Simulation summary

alpha-N₂SZr₂ / G0W0 from r²SCAN, with spin-orbit coupling where it matters, at 300 K / n-type DOS effective mass md* at the G₀W₀ level 0.67 m₀